Computed values

compound & space group & case & functional & result \\
\hline
Ti-Nb-V-Zn compound Ti6Nb2VZn3 & No. 65 & -1.2% biaxial strain in the (001) plane & HSE06 & calculated Eg 0.00 eV \\
ScPdF6 & P-1 & - & PET-OMat-S (machine-learned potential) & volume per atom 14.7 Å^3/atom \\
In6S2Se2Te5 & No. 12 & on the lattice of Sb6S2Se2Te5 & r²SCAN+D3(BJ) & average distance from each atom to its closest neighbor 2.715 Å; mean first-shell distance at the In site 2.906 Å \\
ZrAs2O6F2 & P-3m1 & - & rVV10 & volume per atom 15.0 Å^3/atom \\
KLaGeF6 & P3 & - & r2SCAN & B0 41 GPa \\
In3Au4Zn & P4/mmm & - & rSCAN & electronic density of states near the Fermi level (within about 0.2 eV) 0.385 states/eV per atom \\
ordered Sc0.5Al0.5N & No. 166 & -0.8% uniaxial strain along [11-20] & r2SCAN & c-axis length 14.79 Å; density 4.232 g cm⁻³; average distance from each atom to its closest neighbor 2.105 Å; shortest Al–neighbor distance in the first coordination shell 2.074 Å; maximum distance from Al to its first-shell neighbors 2.098 Å; mean lateral strain ε_lat 0.174 % \\
GaSc2AlN4 & Cm & - & rVV10 & harmonic average of the effective mass of holes over crystal directions 0.447 m0 \\